Calculated properties

Q: What does LDA (VWN) give for face-centered cubic Pd?
A: The DOS within ~0.2 eV of E_F is 2.123 states/eV per atom and the average Fermi velocity is 2.966 10⁵ m/s.

Task: estimate the optB88-vdW result for NaYAsBr [P4/mmm] ((001) in-plane biaxial strain of -1%) (remark: doubtful).
Answer: DOS within ~0.2 eV of E_F 0.028 states/eV per atom

Task: estimate the LDA (VWN) result for Cu6ZnGe [P-6m2].
Answer: DOS within ~0.2 eV of E_F 0.307 states/eV per atom

Q: What does PW91 give for TaNb3N4 [P3m1] (at 6 GPa)?
A: The DOS within ~0.2 eV of E_F is 0.531 states/eV per atom.